## Co2SrGeP in Fmm2, I4mm order
PBEsol+DMFT results
maximum dynamically screened moment of a d shell in the paramagnetic state: 0.144 μB
largest unscreened (instantaneous) d-shell local moment: 1.386 μB
quasiparticle mass enhancement: 1.245

## Ni3PtCo4 in C2/m, -1.5% biaxial strain in the (100) plane
PBEsol+DMFT results
maximum dynamically screened moment of a d shell in the paramagnetic state: 0.992 μB
largest unscreened (instantaneous) d-shell local moment: 1.679 μB
quasiparticle mass enhancement: 2.314

## GaInCo2Ir2Hf2 in P-4m2
PBEsol+DMFT results
maximum dynamically screened moment of a d shell in the paramagnetic state: 0.608 μB
largest unscreened (instantaneous) d-shell local moment: 1.490 μB
quasiparticle mass enhancement: 1.858

## GaAlNb6 in Pm-3
PBEsol+DMFT results
maximum dynamically screened moment of a d shell in the paramagnetic state: 0.161 μB
largest unscreened (instantaneous) d-shell local moment: 1.738 μB
quasiparticle mass enhancement: 1.133

## Fe2Ni12InGa in I4/mmm
PBEsol+DMFT results
maximum dynamically screened moment of a d shell in the paramagnetic state: 2.507 μB
largest unscreened (instantaneous) d-shell local moment: 2.747 μB

## PtPd2NiGe4 in Pm
PBEsol+DMFT results
maximum dynamically screened moment of a d shell in the paramagnetic state: 0.047 μB
largest unscreened (instantaneous) d-shell local moment: 0.989 μB
quasiparticle mass enhancement: 1.069

## Co6MnTi in P4/mmm, +1.5% biaxial strain in the (001) plane
PBEsol+DMFT results
maximum dynamically screened moment of a d shell in the paramagnetic state: 1.431 μB
largest unscreened (instantaneous) d-shell local moment: 2.473 μB
quasiparticle mass enhancement: 1.951

## CoBa3 in Cmmm
PBEsol+DMFT results
maximum dynamically screened moment of a d shell in the paramagnetic state: 0.585 μB
largest unscreened (instantaneous) d-shell local moment: 1.250 μB
quasiparticle mass enhancement: 1.716